Simulation summary

According to r²SCAN+rVV10, Li4CuCl3 in Pm-3m has a maximum eigenvalue of the hole effective-mass tensor of 0.99 m_e, a splitting between the top two valence bands at the VBM of 0.60 eV, a minimum CB to CB+1 separation ΔE_min around the CBM of 0.85 eV and a minimum splitting between the top two valence bands near the VBM of 0.50 eV.

At the r²SCAN+rVV10 level, BrOTl in C2/m shows a maximum eigenvalue of the hole effective-mass tensor of 15.156 m_e, a splitting between the top two valence bands at the VBM of 0.03 eV and an average in-plane me* of 0.20 m_e.